Calculated properties

crystal & symmetry & case & functional & remark & result \\
\hline
inverse Heusler Fe2CoGe & - & - & r2SCAN & - & volume per atom 12 Å^3/atom \\
monoclinic Pb4TiO6 & Cc & - & r2SCAN & signs depend on the cell's orientation & piezoelectric constant e31 -0.18 C/m²; piezoelectric constant e32 0.49 C/m²; piezoelectric constant e33 1.00 C/m²; piezoelectric constant e35 0.07 C/m² \\
monoclinic Cd3Te2Se & Cc & - & r²SCAN and r²SCAN+rVV10 & - & highest infrared-active longitudinal optical mode frequency 191 cm⁻¹ \\
InMo3Se3 & P63/m & - & r2SCAN & - & nearest-neighbour bond length d(Mo–Se) 2.62 Å; nearest-neighbour bond length d(In–Se) 3.43 Å \\
monoclinic Ba4O3F2 & C2/m & - & r2SCAN & - & hole polaron coupling constant (Froehlich alpha) 12.2; effective LO phonon energy ħω_LO 44 meV \\
orthorhombic Co5B16 & Pmma & - & r2SCAN & - & mean vibrational wavenumber of the Co sublattice 248 cm⁻¹; mean vibrational wavenumber of the B sublattice 637 cm⁻¹ \\
GaAlN2 & Pmc21 & - & r2SCAN & without LO-TO splitting & maximum zone-center phonon frequency (no LO-TO splitting) 732 cm⁻¹ \\
Sm(SeO3)Cl & Pnma & - & r2SCAN & - & position of the strongest Raman peak 866 cm⁻¹; % of total integrated Raman intensity in the dominant peak 27; Raman efficiency (strongest line) 170 ×10⁻⁹ per cm per sr; Raman efficiency (total) 640 ×10⁻⁹ per cm per sr; average high-frequency dielectric constant ε∞ 3.17 \\
monoclinic gold monosulfide & C2/m & - & r²SCAN + SOC & The undoped crystal's own electrons and holes change the coefficient by 10 μV/K or more up to 10¹⁸ per cm³ at 600 K and up to 10¹⁹ at 900 K, and the second set's often at heavier doping and lower temperature too. Those values, of which some even have their sign reversed, hang on the gap, and on giving electrons and holes the same relaxation time. r2SCAN usually makes a gap too narrow. HSE06 gives these bands a gap of 1.00 eV & Seebeck coeff. (intrinsic, 3rd most conductive direction, 300 K) 472 μV K⁻¹; Seebeck coeff. (intrinsic, 3rd most conductive direction, 600 K) 247 μV K⁻¹; Seebeck coeff. (intrinsic, 3rd most conductive direction, 900 K) 169 μV K⁻¹ \\
monoclinic VSbO5 & C2/c & - & r2SCAN & - & E_form -2.0 eV atom⁻¹ \\
cubic TiRuIrGa & F-43m & conduction-band electrons & HSE06 + SOC & - & 300 K Seebeck coefficient when doped to 1e+18 carriers per cubic centimeter -683 μV K⁻¹; 300 K Seebeck coefficient when doped to 1e+19 carriers per cubic centimeter -485 μV K⁻¹; 300 K Seebeck coefficient when doped to 1e+20 carriers per cubic centimeter -288 μV K⁻¹; 300 K Seebeck coefficient when doped to 1e+21 carriers per cubic centimeter -102 μV K⁻¹ \\
monoclinic Gd2ZnTiO6 & P21/c & 300 K & r2SCAN & - & cutoff frequency for 50% of the phonon heat transport in 100 nm grains 67 cm⁻¹; cutoff frequency for 90% of the phonon heat transport in 100 nm grains 222 cm⁻¹ \\
monoclinic CaV5O7 & P21/c & - & r²SCAN+U & - & calculated band-gap energy 0.1 eV \\
AgScS2 & P-3m1 & - & r2SCAN & - & per-axis rms displacement of Ag atoms from equilibrium at 0 K 0.059 Å; per-axis rms displacement of Sc atoms from equilibrium at 0 K 0.047 Å; per-axis rms displacement of S atoms from equilibrium at 0 K 0.052 Å \\
tetragonal Ba2CuWO6 & I4/mmm & - & HSE06 & - & high-frequency relative permittivity 4.56; RI 2.13; birefringence Δn 0.117; reflectivity below the band gap 0.131; αe 17.5 Å³ per formula unit \\
GaAlS3 & Cmc21 & - & r²SCAN+rVV10 & - & F_vib(50 K) 47 meV atom⁻¹; F_vib(100 K) 45 meV atom⁻¹; F_vib(200 K) 33 meV atom⁻¹; F_vib(298 K) 12 meV atom⁻¹; F_vib(600 K) -93 meV atom⁻¹; F_vib(1000 K) -291 meV atom⁻¹ \\
half-Heusler HoNiBi & - & 300 K & r2SCAN & - & third-order force as a percentage of the second-order force for classical thermal displacements 15; four-phonon percentage of the total scattering rate of heat-carrying phonons 7; wave-like tunneling share of κL in percent 1 \\
tetragonal YScO2S & P4mm & - & r2SCAN & - & elastic tensor component C11 205 GPa; elastic tensor component C12 64.1 GPa; elastic tensor component C13 70.1 GPa; elastic tensor component C33 156 GPa; elastic tensor component C44 16.7 GPa; elastic tensor component C66 83.3 GPa \\
orthorhombic K2CuBr3 & Pnma & - & r²SCAN+rVV10 & - & K a-axis RMS displacement at 298 K 0.157 Å; K rms displacement from equilibrium along b, ⟨u_b²⟩^(1/2), at 298 K 0.155 Å; r.m.s. amplitude of thermal vibration of K along the c-axis at T = 298 K 0.158 Å; Cu a-axis RMS displacement at 298 K 0.164 Å; Cu rms displacement from equilibrium along b, ⟨u_b²⟩^(1/2), at 298 K 0.174 Å; r.m.s. amplitude of thermal vibration of Cu along the c-axis at T = 298 K 0.170 Å \\
cubic Li2IrGa & F-43m & conduction-band electrons & r²SCAN + SOC & The undoped crystal's own electrons and holes change the coefficient by 10 μV/K or more up to 10²¹ per cm³ at 300 K, up to 10²¹ at 600 K and up to 10²¹ at 900 K, and the second set's often at heavier doping and lower temperature too. Those values hang on the overlap, and on giving electrons and holes the same relaxation time. HSE06 gives these bands no gap & (PF/τ)_max (300 K) 1.7 ×10¹⁰ W/(m K² s); (PF/τ)_max (600 K) 6.5 ×10¹⁰ W/(m K² s); (PF/τ)_max (900 K) 14 ×10¹⁰ W/(m K² s) \\
Zn2SnGeN4 & Pmn21 & - & r2SCAN & - & position of the strongest Raman peak 612 cm⁻¹; % of total integrated Raman intensity in the dominant peak 51; Raman efficiency (strongest line) 1100 ×10⁻⁹ per cm per sr; Raman efficiency (total) 2100 ×10⁻⁹ per cm per sr; average high-frequency dielectric constant ε∞ 6.29 \\
monoclinic AsSe2 & C2 & holes in the valence band & HSE06 + SOC & - & 600 K Seebeck coefficient when doped to 1e+18 carriers per cubic centimeter 611 μV K⁻¹; 600 K Seebeck coefficient when doped to 1e+19 carriers per cubic centimeter 413 μV K⁻¹; 600 K Seebeck coefficient when doped to 1e+20 carriers per cubic centimeter 221 μV K⁻¹; 600 K Seebeck coefficient when doped to 1e+21 carriers per cubic centimeter 76 μV K⁻¹ \\
triclinic strontium cobalt tungstate & P-1 & - & r²SCAN+U and HSE06 & - & highest infrared-active longitudinal optical mode frequency 766 cm⁻¹ \\
monoclinic La2AuAs2O & C2/m & - & r²SCAN + SOC & The undoped crystal's own electrons and holes change the coefficient by 10 μV/K or more up to 10¹⁹ per cm³ at 300 K, up to 10²⁰ at 600 K and up to 10²⁰ at 900 K, and the second set's often at heavier doping and lower temperature too. Those values, of which some even have their sign reversed, hang on the gap, and on giving electrons and holes the same relaxation time. r2SCAN usually makes a gap too narrow. HSE06 gives these bands a gap of 0.27 eV & intrinsic electron or hole concentration at 300 K 1.7e+18 cm^-3; intrinsic electron or hole concentration at 600 K 1.7e+19 cm^-3; intrinsic electron or hole concentration at 900 K 4.8e+19 cm^-3 \\